Calculated properties

[RPBE] Ni, vacancy, most stable configuration on the diffusion path: defect-induced magnetic moment change ΔM = -0.6 μB